Calculated properties

Within r2SCAN + one-dimensional multiphonon theory with HSE06 coupling, Sb on La's site in hexagonal La2O3 (P-3m1) (net spin 0 μB at charge +2 and 1 μB at charge +1, in a metastable form at charge +1) (remark: one charge is never the lowest (negative U); one vibration describes it poorly; from an extrapolated curve; other routes probably dominate; depends on where the coupling is taken; such values missed their lab check badly, and real capture can be far faster) is found to have a direct NMP electron capture cross section, 300 K, charge state +2 of 8.9e-15 cm².